Formula	Symmetry	System	Functional	Remark	Specific surface energy [J m⁻²]
stannite Cu2FeSnS4(1 0 0) slab	-	13.5 Å thick film	r2SCAN	not the ground state	0.83
HfZr2CN2(1 0 0) slab	I4/mmm, #139	9.7 Å thick film	PBEsol	-	3.25